Simulation summary

According to PBEsol on HSE06 geometries, Sb at the Ga position in wurtzite GaN (charge +1, spin 1/2, about C3v symmetry, nucleus: Ga with 4 N at 1.94 to 1.98 Å, 7.34 Å from the atom with the most spin) (remark: the isotropic part lacks core polarization) has an isotropic hf interaction constant a of ⁶⁹Ga of 12.1 MHz and a b(⁶⁹Ga) (axial hf term, A∥ = a + 2b) of 0.32 MHz.

According to DD-PBE0 on HSE06 geometries, N at the As position complexed with a vacancy on the Ga sublattice in zinc-blende GaAs [F-43m] (charge -1, spin 1, about Cs symmetry, nucleus: Ga with 4 As at 2.44 to 2.47 Å, 2.44 Å from the atom with the most spin, mean of 2 alike) (remark: the isotropic part lacks core polarization) has an isotropic hf interaction constant a of ⁶⁹Ga of -17.5 MHz and a b(⁶⁹Ga) (axial hf term, A∥ = a + 2b) of 1.89 MHz.

According to HSE, O at the N position in β-Si3N4 (in its lowest form at each charge) (remark: a doubtful state; not checked against measurements) has a ΔV_rel (q = -1, EF = EV) of 1.8 Å3, a relaxation volume ΔV_rel of the -1 charge state, Fermi energy at the conduction band edge of -0.4 Å3, a gradient of formation energy against tensile biaxial strain, (001) plane, charge -1, p-type limit (EF at VBM) of -118 meV/%, a minimum ∂E_form/∂ε over orientations, uniaxial tension along [100] with lateral relaxation, charge state -1, Fermi level at Ev of -72 meV/% and a strain coefficient of the formation energy (tension positive) for uniaxial loading along [100] with free lateral relaxation, most positive over orientations, charge -1, Fermi level at EV of 27 meV/%.

According to rev-vdW-DF2//r2SCAN+rVV10, the etch step (*Si)3Si• + F2(g) → (*Si)3SiF + F(g) (the dangling bond taking F from F2) on H/Si(111) at a coverage of one H on every top-layer Si atom (1.15 nm² cell) (remark: r2SCAN+rVV10 missed its lab check on barriers; no saddle was found; other bonds change too; semilocal DFT tends to lower or remove radicals' barriers) has an overall energy barrier (largest increase from any state to a subsequent one, including desorption) of 3.44 eV.

According to ωB97M-V//ωB97X-D3(BJ), the unimolecular decomposition of the isolated LaCl2(NCO) cation to LaCl2 + NCO⁺ (remark: not checked against measurements) has an energy of dissociation at 0 K of 7.08 eV.

At the r2SCAN+rVV10//rev-vdW-DF2 level, the reaction Rh(Me-amd)(CO)* → Rh(Me-amd)* + CO* on Al/Rh-terminated RhAl(110) (Me-amd: N,N'-dimethylacetamidinate) (remark: this method puts whole depositions too far uphill) shows an energy of reaction with all species adsorbed separately of 0.61 eV.

According to HSE, O at the P position complexed with a H interstitial in zinc-blende GaP (in its lowest form at each charge) (remark: not checked against measurements) has a relaxation volume in charge state 0 of -7.6 Å3, a rate of change of formation energy with (001) in-plane biaxial tensile strain at charge 0 of 47 meV/%, a strain sensitivity of the defect formation energy under [110] uniaxial tensile stress, signed minimum over orientations (q = 0) of -43 meV/% and a dE_f/dε for uniaxial stress ∥ [110] (ε > 0 in tension, q = 0, max. over orientations) of 89 meV/%.

At the rev-vdW-DF2 level, H* on Ir(211) with 5.5 pre-adsorbed H* per nm² (1.82 nm² cell) shows a shortest interfacial H–Ir bond, adsorbate H to surface Ir of 1.75 angstrom.